DFT-HSE06 run on Ca2Zn4AlGe3 (P-4m2), Si substituting for Ge (5-fold site), 1 in 12 finished: density of states within about 0.4 eV of the Fermi level = 0.161 states/eV per atom